Computed values

β-Si3N4(0001) with 6.0 NH2 and 6.0 NH per nm², etch step (*N)2(*NH)SiF + PF3(g) → (*N)2SiF2 + *NH(PF2) (PF3 breaking the Si-N back bond (to *NH)), 1.50 nm² cell
functional: ωB97M-V//r²SCAN+rVV10
remark: not checked against measurements
reaction energy (from the separated reactants to the product): 2.76 eV

amorphous SiO2 with 4.1 OH per nm², reaction O-H* + MoCl5 → O-MoCl4* + HCl at a full inhibitor layer of trimethoxy(phenyl)silane (bound by SiPh(OMe)3 + H* → SiC8H11O2* + CH4O; 2.1 per nm²), 1.45 nm² cell
functional: rev-vdW-DF2//r²SCAN+rVV10
remark: not checked against measurements; one patch of a glass that a learned potential made; the slab has a lower form
reaction energy (from the separated reactants to the separated products): 0.53 eV

MoO* → Mo* + O* on Si-terminated Mo5Si3(110)
functional: RPBE//rev-vdW-DF2
remark: this method puts whole depositions too far uphill
reaction energy (each species adsorbed separately): 0.49 eV

C2H5 dissociation into CH3 and CH2 on the Si-terminated (011) surface of MnP-type RhSi (lattice axes b < a < c)
functional: optB88-vdW//rev-vdW-DF2
remark: not checked against measurements
reaction energy (each species adsorbed separately): 0.31 eV

reaction Mo((CH3)3CN)2(N(CH3)2)* → Mo((CH3)3CN)(N(CH3)2)* + (CH3)3CN* on Si-terminated hexagonal MoSi2(10-11)
functional: rev-vdW-DF2
remark: this method puts whole depositions too far uphill
reaction energy (each species adsorbed separately): -0.45 eV

otherwise clean Si(001)-2×1, strained by −1.5% in its plane, reaction SiH2* → SiH* + H* (decomposition of an adsorbed fragment; the group's H moves to a surface Si atom that is bonded to its site) bridging neighbouring atoms of two dimers in one row (Si and Si), 2.29 nm² cell
functional: HSE06-D3(BJ)//r²SCAN+rVV10
remark: not checked against measurements; a state with two lone dangling bonds may have a lower, spin-polarized form; its electronic state is in doubt
reaction energy: 0.13 eV

reaction W(N(CH3)2)2* + H* → W(N(CH3)2)* + HN(CH3)2* on W(110)
functional: RPBE//rev-vdW-DF2
remark: this method puts whole depositions too far uphill
reaction energy (each species adsorbed separately): 1.40 eV

the reaction MoCl* → Mo* + Cl* on Si-terminated Mo3Si(110)
functional: r²SCAN+rVV10//rev-vdW-DF2
remark: this method puts whole depositions too far uphill
reaction energy (each species adsorbed separately): 1.00 eV

*SiH3OC(CF3)(CHC(CF3)(O)) dissociation to *hfac + *SiH3 on Cu(111), hfac: hexafluoroacetylacetonate
functional: rev-vdW-DF2
remark: not checked against measurements
reaction energy (each species adsorbed separately): 0.11 eV

clean (100) surface of TiN, reaction Ru(C6H6)(chd) → Ru(chd)* + C6H6* (and then C6H6 leaves to the gas; Ru(C6H6)(chd) = (benzene)(1,3-cyclohexadiene)ruthenium), 1.16 nm² supercell
functional: r²SCAN+rVV10
remark: not checked against measurements
reaction energy (from the separated reactants to the adsorbed products): -1.86 eV
reaction energy (from the separated reactants to the separated products): -0.97 eV
desorption energy of the gaseous product: 0.90 eV

reaction Ti(CH3CH(CH2)CH3)F3* → Ti(CH3C(CH2)CH3)F3* + H* on Al-terminated γ-TiAl(110)
functional: rev-vdW-DF2
remark: this method puts whole depositions too far uphill
reaction energy (each species adsorbed separately): 0.18 eV

the reaction NH* → H* + N* on Al/Co-terminated CoAl(110)
functional: optB88-vdW//rev-vdW-DF2
remark: not checked against measurements
reaction energy (each species adsorbed separately): -0.12 eV